With r2SCAN meta-GGA, we obtain for Mn2IrCoGe2 (P-6m2) (+2% biaxial strain in the (0001) plane) a DOS within ~0.2 eV of E_F of 0.357 states/eV per atom, a degree of spin polarisation around E_F of 3.79 % and a largest atomic spin magnetic moment of 3.784 Bohr magnetons.